Calculated properties

La2Ru (P42/mnm); r2SCAN; free-carrier plasma energy without interband screening: 2.04 eV; lowest plasmon energy: 10.32 eV; −Re(ε)/Im(ε) at a wavelength of 633 nm: 0.00; total solar absorptance of an opaque surface: 43 %; luminous transmittance T_lum for a 10 nm thin film: 23 %; bandwidth of hyperbolic dispersion: 0.00 eV
CaFeC (No. 129); r2SCAN+rVV10; shear modulus: 40.4 GPa; Young's modulus: 100 GPa; Poisson's ratio: 0.24; crystallographic density D_x: 3.73 g/cm^3; modulus of hydrostatic compression: 61.2 GPa; universal anisotropy factor A_U: 2.3
Ba3Cd2As4 (No. 12); r2SCAN+rVV10; L*: 69; redness (a*): -3; CIE b*: 0.00; C*: 3
CaScIrO6 (No. 163); r2SCAN; Sc 3d orbital occupancy per atom: 1.2; centre of gravity of the occupied Sc 3d states with respect to the Fermi energy: -3.23 eV; Ir 5d orbital occupancy per atom: 5.8; centre of gravity of the occupied Ir 5d states with respect to the Fermi energy: -5.82 eV; O 2p orbital occupancy per atom: 4.9; centre of gravity of the occupied O 2p states with respect to the Fermi energy: -2.83 eV
CrN6H18I7 (No. 12); r2SCAN+U+rVV10; hole mass along the a-axis: 1.1 mₑ; hole mass along the b-axis: 1.9 mₑ; effective mass of holes along c*: 23 mₑ
Ba2ZrTe4 (No. 11); r2SCAN+rVV10; electron effective mass in a direction tilted 3 degrees from the perpendicular to the ab plane: 0.74 mₑ; effective electron mass in the b direction: 0.75 mₑ; electron effective mass at 3° from the a axis: 2.2 mₑ
Ca2Ni4SnAs3 (No. 115); r2SCAN; bulk elastic modulus: 104 GPa
PdSe (No. 131); r2SCAN; single-crystal elastic constant C11: 120 GPa; single-crystal elastic constant C12: 44.9 GPa; single-crystal elastic constant C13: 89.5 GPa; single-crystal elastic constant C33: 195 GPa; single-crystal elastic constant C44: 7.9 GPa; single-crystal elastic constant C66: 4.7 GPa